Computed values

crystal & system & method & theoretical smallest direct gap [eV] \\
\hline
tetragonal perovskite lead titanate & -1.5% uniaxial strain along [100] & GW (G0W0 from PBEsol) & 4.452 \\